Computed values

Q: What does r2SCAN meta-GGA give for the (130) surface of BaFeN2 (space group Cmce) (ending in Ba over N, Fe, N and Ba) (remark: The ionisation energy lies outside the usual range, so it may be wrong)?
A: The surface energy per unit area is 0.82 J/m².

Q: What does r2SCAN+rVV10 give for C18H30CdN4O6S2(110) (space group P-1, #2) (H (out of C3H) termination above H, H (out of CNH), C (out of CH), H, half a layer of H, H (out of CH), CN (out of CNH), CH, 2 H, OH3, 3 C (out of C3H) and C)?
A: The surface energy per unit area is 0.16 J/m².

Q: What does r2SCAN meta-GGA give for Zr3Co2CuAl3(10-10) (space group P-62m, #189) (half a layer of ZrCuAl termination above Al)?
A: The surface energy per unit area is 2.27 J/m².

Q: What does r2SCAN meta-GGA give for zircon-type ErVO4(100) (O termination above ErVO2)?
A: The surface energy per unit area is 0.67 J/m².